Task: estimate the PBEsol result for monoclinic NiOsSb₆ [C2/m, #12].
Answer: mean atomic volume 24.2 Å³ per atom

Task: estimate the r2SCAN+U result for triclinic Y₇InCr₈Te₈O₄₈ [P-1, #2].
Answer: mean atomic volume 12.2 Å³ per atom

Q: What does RPBE give for hexagonal CoIr(0001) surface [P-6m2, #187]?
A: The H adsorption energy (RPBE) is -0.532 eV.

Q: What does r2SCAN give for tetragonal Ba₂CuScO₄ [P4/mmm, #123]?
A: The particle elongation (Gibbs–Wulff construction) is 1.196, the Wulff shape flatness is 1, the largest {hkl} Wulff area fraction is 47 %, the weighted surface energy γ̄ (Wulff shape) is 0.94 J m⁻², the formation energy of a 5 nm nanoparticle is -2.678 eV per atom and the particle sphericity from the Wulff construction is 0.95.

As measured, NaFeO2 (phase not stated) has a formation enthalpy of -706.1 kJ/mol (298.15 K).
Task: estimate the HSE06 result for tetragonal sodium ferrite [P4₁2₁2, #92].
Answer: E_form -1.79 eV per atom

Q: What does HSE06 give for tetragonal caesium uranate [I4/mmm, #139]?
A: The theoretical band gap is 3.67 eV.

Q: What does r2SCAN give for the (12-32) surface of Hf2Mn3Ni [R-3m]?
A: The vacuum work function is 3.83 eV.

Q: What does r2SCAN+rVV10 give for orthorhombic Ba₈Pt₅ [Amm2, #38] (species: O2)?
A: The negative of the reaction energy for O₂ uptake is 10.72 eV per molecule and the O₂ uptake by weight in the first reaction step is 0.5 %.

Task: estimate the an optimally tuned hybrid (PBE-based) result for barylite-1O (BaBe₂Si₂O₇).
Answer: short-range HFX fraction α_SR (tuned) 35.8 % and spread of the Wannier function used for tuning 1.01 Å²

Task: estimate the the study of a defect (r2SCAN+rVV10, against HSE06's band edges) result for the oxygen interstitial in trigonal zirconium(IV) selenide [P-3m1, #164].
Answer: defect formation energy E_f (E_F at midgap, most favorable chemical potentials) 1.83 eV and formation energy of the interstitial with the Fermi level at midgap, referenced to the pure element -1.78 eV

Task: estimate the r2SCAN result for orthorhombic LaAuTe₂ [Pbcm, #57].
Answer: B_0 44 GPa

Q: What does r2SCAN give for hexagonal gadolinium(III) oxide [P-3m1, #164]?
A: The largest atom-resolved magnetic moment is 6.84 μ_B, the net magnetization is 0.00 T and the min(E_non-FM) − E_FM is -5 meV per magnetic atom.